At the rSCAN level, Rb₂CuAgZn₂S₄ (space group No. 12) (remark: doubtful: it includes the strain energy of another functional's geometry) shows a ΔE_mix vs. Cmme RbAgZnS₂ and Cmme RbCuZnS₂ of -1.075 meV per atom.